DFT results

Crystal, System, Functional, Remark, e33 [C m⁻²], e31 [C m⁻²], e15 [C m⁻²], "Effective thin-film piezoelectric coefficient e31,f [C m⁻²]"
wurtzite GaN with 2.08% of the anions replaced by P, "stress-free, Ga48PN47 cell, single domain", HSE06 hybrid DFT, not checked against measurements, 0.73, -0.40, -0.28, -0.57